| Compound | Case | Theory | Remark | min E_seg vs. substitutional solute in bulk NiAl (E_seg < 0: segregation favored) [eV] |
|---|---|---|---|---|
| Zr substituting for Al at the Σ3 (112)[1-10] symmetric tilt grain boundary in NiAl with the CsCl structure | 1 solute atom per 0.80 nm² | r2SCAN meta-GGA | not checked against measurements | -0.18 |